First-principles data

a-SiO₂ terminated by OH at an areal density of 4.1 nm⁻², band of the antisymmetric deformation of CH3 bonded to N (mixed with the antisymmetric deformation of CH3 bonded to C; scissor of CH2 bonded to C and N; 5 modes per cell) at the reacting site before the step O-H* + (O)2Hf(NEtMe)2* → (O)3Hf(NEtMe)* + HNEtMe (earlier: Hf(NEtMe)4 binds at O-H and loses NEtMe as HNEtMe, then the grafted group loses NEtMe as HNEtMe to another O-H), supercell cross-section 1.5 nm² by r²SCAN+rVV10 (remark: such values missed their lab check in r2SCAN+rVV10; one small patch, and a learned potential made the glass) → intensity-weighted band center in the harmonic approximation 1485 cm-1, harmonic wavenumber after deuteration (H → D) 1066 cm-1